Simulation summary

crystal, case, functional, remark, mean initial-state O 1s binding-energy shift (relative to the same atoms without the defect) [eV]
amorphous InGaO_x (In/Ga = 1/5), "12 O atoms (those within 4 Å of the defect) at an O vacancy (charge 0; the missing O was bonded to 1 In and 2 Ga; nearest metals Ga at 1.4 Å, In at 2.0 Å, Ga at 2.7 Å, Ga at 2.9 Å and Ga at 3.3 Å)", DFT-r2SCAN, not checked against measurements; a learned potential made the glass, 0.07
amorphous In-Ga-Zn-O (In:Ga:Zn = 2:3:1), "12 O atoms (those within 4 Å of the defect) at interstitial H (charge -1; as H on metal; nearest metals Ga at 1.9 Å, Ga at 2.0 Å, In at 2.0 Å, Zn at 2.6 Å and In at 3.3 Å)", DFT-r2SCAN, "not checked against measurements; a learned potential made the glass; usually not the lowest form at this charge; without the cell's charged background, about 0.2 eV higher per unit of positive charge", -0.13
amorphous In-Ga-Zn-O (In:Ga:Zn = 1:3:6), "10 non-hydroxyl O atoms (those within 4 Å of the defect) at interstitial H (charge -1; as a hydroxyl; nearest metals Zn at 2.6 Å, Zn at 2.6 Å, Zn at 2.6 Å, Ga at 2.6 Å and Zn at 2.8 Å)", DFT-r2SCAN, "not checked against measurements; a learned potential made the glass; it may ionize in a larger cell; metals trap two of the electrons, and in HSE06 such forms are almost never as stable as charge +1; includes a lasting rearrangement of the glass; without the cell's charged background, about 0.2 eV higher per unit of positive charge", -0.07
amorphous GaZnO_x (Ga/Zn = 2/1), "13 non-hydroxyl O atoms (those within 4 Å of the defect) at interstitial H (charge -1; as a hydroxyl; nearest metals Ga at 2.4 Å, Zn at 2.5 Å, Zn at 2.6 Å, Zn at 2.6 Å and Ga at 2.7 Å)", DFT-r2SCAN, "not checked against measurements; a learned potential made the glass; metals trap two of the electrons; includes a lasting rearrangement of the glass; without the cell's charged background, about 0.2 eV higher per unit of positive charge", 0.18